Calculated properties

[r2SCAN+rVV10] a free-standing (110) film of 8 cation layers cut from polar orthorhombic (Pca21) ZrO2, polar axis c, with 1 × (O replaced by NH) on each face per 37 Å² cell (remark: not checked against measurements): mean cation–anion bond length in cation layer 1 (numbered from the surface, average of the two faces) = 2.090 Å, mean cation–anion bond length in cation layer 2 (numbered from the surface, average of the two faces) = 2.143 Å, mean cation–anion bond length in cation layer 3 (numbered from the surface, average of the two faces) = 2.146 Å, mean cation–anion bond length in cation layer 4 (numbered from the surface, average of the two faces) = 2.147 Å
[r2SCAN+rVV10] free-standing rutile (P42/mnm) TiO₂(110) slab with 4 cation layers, pristine surface (remark: not checked against measurements): mean cation–anion bond length in cation layer 1 (numbered from the surface, average of the two faces) = 1.916 Å, mean cation–anion bond length in cation layer 2 (numbered from the surface, average of the two faces) = 1.939 Å
[r2SCAN+rVV10] a free-standing (100) film of 6 cation layers cut from polar orthorhombic (Pca21) HfO2, polar axis c, with 2 HF taken up on each face per 25 Å² cell (remark: not checked against measurements): mean cation–anion bond length in cation layer 1 (numbered from the surface, average of the two faces) = 2.106 Å, mean cation–anion bond length in cation layer 2 (numbered from the surface, average of the two faces) = 2.132 Å, mean cation–anion bond length in cation layer 3 (numbered from the surface, average of the two faces) = 2.131 Å
[r2SCAN+rVV10] free-standing (001) slab of antipolar orthorhombic (Pbca) Hf₀.₅Zr₀.₅O₂ with 6 cation layers, indexed with a = 10.0 Å, b = 5.2 Å, c = 5.1 Å, alternating Hf/Zr planes, +1.5% in-plane biaxial strain, unpassivated (remark: not checked against measurements): mean cation–anion bond length in cation layer 1 (numbered from the surface, average of the two faces) = 2.059 Å, mean cation–anion bond length in cation layer 2 (numbered from the surface, average of the two faces) = 2.153 Å, mean cation–anion bond length in cation layer 3 (numbered from the surface, average of the two faces) = 2.151 Å